Simulation summary

[optB88-vdW] monoclinic Na2Li2RhO4 in C2/m: density of states within about 0.2 eV of the Fermi level = 0.414 states/eV per atom, spin polarisation near the Fermi level = -87.15 %, largest spin moment on one atom = 0.544 μB
[HISS] LiHf2Cl6 in P-31m, at 1 GPa: density of states within about 0.2 eV of the Fermi level = 0.531 states/eV per atom
[DFT-PBEsol] Cu3Au-type VPt3: elastic constant C12 = 214.6 GPa, elastic constant C44 = 155.0 GPa, largest spin moment on one atom = 1.430 μB, Poisson's ratio (Hill average) = 0.303, longitudinal speed of sound in a polycrystal = 4.907 km/s, transverse speed of sound in a polycrystal = 2.607 km/s; vs measured: VPt3 (phase not stated): ordered moment = 1 μB (for V, 1.7 K, atomically ordered)
[DFT-HSE06] triclinic Hg3STe2 in P1: calculated band gap = 1.85 eV
[DFT-r2SCAN] trigonal SrRuFeO6 in P-31m (remark: not the ground state): formation energy = -1.64 eV/atom
[PET-OMat-S (machine-learned potential)] tetragonal Pt8Sn in I4/mmm, +0.8% equibiaxial strain in (110): energy relative to the unstrained cell = 0.589 meV/atom, mean in-plane stress, positive in tension = 0.693 GPa
[DFT-PBEsol] triclinic Cr2TaNb2N5 in P1: density of states within about 0.4 eV of the Fermi level = 0.467 states/eV per atom, spin polarisation near the Fermi level = 3.48 %, largest spin moment on one atom = 2.058 μB
[PET-OMat-S (machine-learned potential)] monoclinic Ba2SrIn2As4 in C2/m, +1.6% equibiaxial strain in (001): energy relative to the unstrained cell = 3.065 meV/atom, mean in-plane stress, positive in tension = 0.958 GPa
[MACE-MPA-0 (machine-learned potential)] tetragonal LaCrSi in P4/nmm: shear modulus (Hill average) = 16.41 GPa, Young's modulus (Hill average) = 44.76 GPa, elastic constant C11 = 81.00 GPa, elastic constant C12 = 27.51 GPa, elastic constant C13 = 48.59 GPa, elastic constant C33 = 90.15 GPa
[DFT-r2SCAN] half-Heusler MnPtSn: bulk modulus = 116 GPa
[DFT-PBEsol] triclinic MgGa2S2Se2 in P1: hole mass (harmonic mean over directions) = 0.775 m_e, shear modulus (Hill average) = 20.12 GPa, Young's modulus (Hill average) = 51.24 GPa, Poisson's ratio (Hill average) = 0.274, longitudinal speed of sound in a polycrystal = 4.060 km/s
[GFN1-xTB (tight binding)] MoCo3Si4 in R3, -0.5% biaxial strain in the (0001) plane: energy relative to the unstrained cell = 0.387 meV/atom, mean in-plane stress, positive in tension = -0.848 GPa
[rev-vdW-DF2] orthorhombic mercuric chloride in Cmc2_1, using the HgBr2 cell parameters: calculated band gap = 2.88 eV; vs measured: unstrained HgCl2 (Pnma): band gap = 4.4 eV
[PBEsol+D3(BJ)-ATM] orthorhombic Ce2N2Cl5 in Cmmm: volume = 24.9 Å³/atom
[DFT-r2SCAN] InC4O2F2 in P-1: mean electron effective mass = 0.79 m_e
[DFT-r2SCAN] rhombohedral Mg2CoZn3 in R-3m: volume = 14.8 Å³/atom
[MACE-MPA-0 (machine-learned potential)] rhombohedral Nb3Ru4In in R-3m, +0.75% equibiaxial strain in (0001): energy relative to the unstrained cell = 1.781 meV/atom, mean in-plane stress, positive in tension = 2.323 GPa
[PET-OMat-S (machine-learned potential)] hexagonal Pd6In2SnSb in P-6m2: volume = 19.4 Å³/atom
[LDA+U] cubic C4H12Br4FeP in F-43m, under 2 GPa: net magnetic moment = 0.23 μB/atom
[DFT-HSE06] monoclinic lutetium pyrosilicate in C2/m: formation energy = -3.40 eV/atom
[PET-OMat-S (machine-learned potential)] monoclinic Li2SrGeS3Se in Cm: bulk modulus = 39 GPa
[DFT-PBEsol] orthorhombic MgTiCdGa in Pmmm, biaxially strained by -1.5% in the (010) plane, cell otherwise fixed: calculated band gap = 0.00 eV
[DFT-r2SCAN] NpAl3 in Pm-3m, +4.5% uniaxial strain along [110] (remark: not the ground state; doubtful; without LO-TO splitting): highest zone-center phonon frequency = 271 cm-1
[HLE16] monoclinic La2NiPtO6 in C2/m, ++− spin pattern: net magnetic moment = 0.07 μB/atom